{"formula": "Nb₂Os", "sg": "P3̄m1", "xc": "DFT (r2SCAN)", "crystal density [g/cm3]": 12.68, "nearest-neighbor distance averaged over all atoms [Å]": 2.749, "unit cell dimension a [Å]": 4.469, "c-axis lattice parameter [Å]": 2.848, "mean bond length between the Nb site and its 14 nearest neighbours [Å]": 2.958}
{"formula": "antiperovskite Ba₃SnO", "sg": "Pm3̄m", "case": "+3% [001] uniaxial strain", "xc": "DFT (r2SCAN)", "crystal density [g/cm3]": 5.469, "nearest-neighbor distance averaged over all atoms [Å]": 2.960, "minimum distance from Ba to its nearest neighbors [Å]": 2.715, "d_max from Ba to its first coordination shell [Å]": 2.814, "strain averaged over the two transverse directions [%]": -0.634}
{"formula": "Mn5InAl4", "sg": "P4/mmm", "xc": "MACE-MPA-0 (machine-learned potential)", "Voigt–Reuss–Hill shear modulus [GPa]": 63.97, "VRH Young's modulus [GPa]": 163.8, "elastic tensor component C11 [GPa]": 203.4, "elastic tensor component C12 [GPa]": 72.16, "elastic tensor component C13 [GPa]": 104.4, "elastic tensor component C33 [GPa]": 150.2}
{"formula": "BaGe₂O₃", "sg": "C2/c", "case": "external pressure of 2 GPa", "xc": "evGW0@PBEsol", "lowest photon energy hν with α ≥ 10 μm⁻¹ [eV]": 3.280, "R(589 nm) [%]": 14.26, "index of refraction at 589 nm": 2.213, "imaginary refractive index (589 nm)": 0.000, "index of refraction at 193 nm": 1.950, "imaginary refractive index (193 nm)": 0.882}